DFT results

trigonal TiSiC2 (#156), biaxially strained by -2% in the (0001) plane | r2SCAN meta-GGA | E_strained − E_unstrained: 11.05 meV per atom | mean in-plane stress σ∥ (positive = tensile): -7.375 GPa
monoclinic Si3GeC2 (#9), biaxially strained by +1.2% in the (001) plane | r2SCAN meta-GGA | E_strained − E_unstrained: 4.796 meV per atom | mean in-plane stress σ∥ (positive = tensile): 4.793 GPa
Pb4S3Se (R-3m), -4.5% biaxial strain in the (0001) plane, other dimensions held | HSE06 hybrid DFT (remark: doubtful: it includes the strain energy of another functional's geometry) | E_strained − E_unstrained: 80.32 meV per atom
monoclinic Nb4As3P (#5), biaxially strained by +0.8% in the (010) plane | r2SCAN meta-GGA | E_strained − E_unstrained: 2.197 meV per atom | mean in-plane stress σ∥ (positive = tensile): 2.709 GPa
Mn2FeNi3 (Pmmm), +4.5% shear strain between [010] and [100] | MEAM (force field) (remark: doubtful: it relaxed to a cell whose proportions differ from the given one's by over 8%) | E_strained − E_unstrained: 6.044 meV per atom | stress in shear: 3.681 GPa
tetragonal Ni-Ag-Zn compound Ni4AgZn5 (#123), uniaxially strained by +1.5% along [110], zero transverse strain | PET-OMat-S (machine-learned potential) | E_strained − E_unstrained: 1.710 meV per atom | uniaxial stress (+ tensile, − compressive): 2.800 GPa
trigonal cesium gold selenide CsAu3Se2 (#164), biaxially strained by -0.75% in the (10-10) plane | DFT (PBEsol) | E_strained − E_unstrained: 0.155 meV per atom | mean in-plane stress σ∥ (positive = tensile): -0.119 GPa
rhombohedral Ga2In2SSe3 (#160), biaxially strained by -1.6% in the (0001) plane | PET-OMAD-S+D3(BJ) (machine-learned potential) | E_strained − E_unstrained: 4.009 meV per atom | mean in-plane stress σ∥ (positive = tensile): -1.726 GPa
tetragonal Li6O2ClBr (#123), +1.2% axial strain in the [001] direction | PBEsol+D3(BJ) | E_strained − E_unstrained: 0.475 meV per atom | uniaxial stress (+ tensile, − compressive): 1.120 GPa
trigonal gallium aluminum nitride Ga5AlN6 (#156), biaxially strained by +2.4% in the (0001) plane | MACE-MPA-0 (machine-learned potential) | E_strained − E_unstrained: 15.88 meV per atom | mean in-plane stress σ∥ (positive = tensile): 8.891 GPa
InGaP2 (P3m1), -2.4% biaxial strain in the (0001) plane | PET-MAD-S 1.6 (machine-learned potential) | E_strained − E_unstrained: 13.71 meV per atom | mean in-plane stress σ∥ (positive = tensile): -4.133 GPa
MgZn3O4 (P3m1), +3% biaxial strain in the (0001) plane | rigid-ion Morse (force field) | E_strained − E_unstrained: 8.215 meV per atom | mean in-plane stress σ∥ (positive = tensile): 2.434 GPa
In5GaN6 (P31m), +1% uniaxial strain along [1-100] | GFN1-xTB (tight binding) | E_strained − E_unstrained: 0.461 meV per atom | uniaxial stress (+ tensile, − compressive): 0.908 GPa
hexagonal La2O3 (P-3m1), +1% biaxial strain in the (0001) plane | DFT (PBE) | E_strained − E_unstrained: 2.106 meV per atom | mean in-plane stress σ∥ (positive = tensile): 2.123 GPa
tetragonal Hg5Se4Te (#119), -2% axial strain in the [001] direction | DFT-LDA | E_strained − E_unstrained: 0.704 meV per atom | uniaxial stress (+ tensile, − compressive): -0.385 GPa
monoclinic zirconium platinum selenide ZrPtSe4 (#10), strained +3.38% in shear between [001] and [010] | rev-vdW-DF2 | E_strained − E_unstrained: 2.354 meV per atom | stress in shear: 0.918 GPa
tetragonal hafnium tin telluride HfSnTe4 (#82), biaxially strained by -1.2% in the (001) plane | CHGNet 0.3.0 (machine-learned potential) | E_strained − E_unstrained: 0.533 meV per atom | mean in-plane stress σ∥ (positive = tensile): -0.175 GPa
shandite Pb2Ni3S2, biaxially strained by +2% in the (0001) plane | PET-OMat-S (machine-learned potential) | E_strained − E_unstrained: 4.198 meV per atom | mean in-plane stress σ∥ (positive = tensile): 1.784 GPa
hexagonal indium gallium sulfide InGaS2 (#187), +3% axial strain in the [0001] direction | PBE+D3(BJ) | E_strained − E_unstrained: 1.785 meV per atom | uniaxial stress (+ tensile, − compressive): 0.853 GPa
tetragonal potassium lithium telluride KLiTe (#129), biaxially strained by +1.5% in the (001) plane | DFT-LDA | E_strained − E_unstrained: 1.258 meV per atom | mean in-plane stress σ∥ (positive = tensile): 0.602 GPa
alpha-GeSe (Pnma), -4.5% uniaxial strain along [001], other dimensions held | DFT-LDA | E_strained − E_unstrained: 8.579 meV per atom | uniaxial stress (+ tensile, − compressive): -2.850 GPa
Y2Fe5Ni5 (Amm2), +3% biaxial strain in the (001) plane, other dimensions held | MACE-MPA-0 (machine-learned potential) | E_strained − E_unstrained: 22.76 meV per atom | mean in-plane stress σ∥ (positive = tensile): 7.892 GPa
rhombohedral barium indium nitride Ba6In5N (#167), biaxially strained by -2.4% in the (11-20) plane | PET-OMat-S (machine-learned potential) | E_strained − E_unstrained: 6.242 meV per atom | mean in-plane stress σ∥ (positive = tensile): -1.181 GPa
tetragonal In2BAlN4 (#82), biaxially strained by +2% in the (001) plane | PBEsol+D3 | E_strained − E_unstrained: 6.326 meV per atom | mean in-plane stress σ∥ (positive = tensile): 4.360 GPa
MoWS4 (C2/m), -0.5% biaxial strain in the (100) plane | MACE-MPA-0+D3(BJ) (machine-learned potential) | E_strained − E_unstrained: 0.983 meV per atom | mean in-plane stress σ∥ (positive = tensile): -1.769 GPa
rocksalt indium nitride (#225), biaxially strained by +1.5% in the (001) plane | SevenNet-0 (machine-learned potential) | E_strained − E_unstrained: 3.779 meV per atom | mean in-plane stress σ∥ (positive = tensile): 3.008 GPa
rock-salt SnTe (Fm-3m), +1% biaxial strain in the (001) plane | LAK | E_strained − E_unstrained: 2.537 meV per atom | mean in-plane stress σ∥ (positive = tensile): 0.989 GPa
tetragonal silver zinc tin sulfide (Ag2ZnSnS4) (#121), biaxially strained by +1.5% in the (110) plane | DFT (PBEsol) | E_strained − E_unstrained: 3.092 meV per atom | mean in-plane stress σ∥ (positive = tensile): 1.548 GPa
2H-SiC (P63mc), +2.4% uniaxial strain along [1-100], other dimensions held | DFT (PBEsol) | E_strained − E_unstrained: 9.014 meV per atom | uniaxial stress (+ tensile, − compressive): 11.52 GPa
hexagonal sodium strontium phosphide NaSrP (#189), +1% (0001) biaxial strain, out-of-plane dimension fixed | PET-MAD-S 1.6 (machine-learned potential) | E_strained − E_unstrained: 1.445 meV per atom | mean in-plane stress σ∥ (positive = tensile): 0.897 GPa
rhombohedral indium gallium aluminum oxide InGaAl2O6 (#146), biaxially strained by -1.2% in the (10-10) plane | DFT (PBEsol) | E_strained − E_unstrained: 3.610 meV per atom | mean in-plane stress σ∥ (positive = tensile): -4.534 GPa
paraelectric LiNbO3 (R-3c), -2% biaxial strain in the (11-20) plane | PET-OMAD-S (machine-learned potential) | E_strained − E_unstrained: 8.202 meV per atom | mean in-plane stress σ∥ (positive = tensile): -6.393 GPa